Calculated properties

| formula | symmetry | system | theory | result |
|---|---|---|---|---|
| monoclinic In2Al2CuNiCo2 | Pm, no. 6 | superlattice with a 2 + 2 repeat | DFT (r2SCAN) | magnetic moment per atom 0.20 μB per atom |
| B19 AuTi martensite | - | - | LDA (VWN) | average DOS within approximately ±0.4 eV of the Fermi level 1.245 states/eV per atom; degree of spin polarisation around EF 3.25 % |